PBEsol on HSE06 geometries predicts that a Cr atom occupying a Si lattice site in zincblende SiC (3C polytype, charge +1, spin 1/2, about D2d symmetry, nucleus: Cr with 4 C at 1.89 to 1.90 Å, part of the defect and with the most spin) (remark: transition-metal guests' couplings missed their lab check; the orbital term is left out, and may be large) has a ⁵³Cr isotropic hyperfine parameter a of 18.4 MHz and an anisotropic hyperfine constant b of ⁵³Cr (A∥ = a + 2b) of 19.9 MHz.

HSE06 predicts that a Cr atom occupying a Sn lattice site in rutile SnO2 [P42/mnm] (charge +1, spin 1/2, about D2h symmetry, nucleus: Cr with 6 O at 1.89 to 1.90 Å, part of the defect and with the most spin) (remark: transition-metal guests' couplings missed their lab check; the ground state is unsure; the orbital term is left out, and may be large) has a ⁵³Cr isotropic hyperfine parameter a of 30.7 MHz and an anisotropic hyperfine constant b of ⁵³Cr (A∥ = a + 2b) of 25.0 MHz.